Computed values

At the r²SCAN with HSE06 band edges level, Ti vacancy in Ti3Sn7O20 in Cmmm (site 2a at 0 0 0, in the growth that favours it most) (remark: further charges may be stable) shows a formation energy with the Fermi level at midgap of 7.91 eV.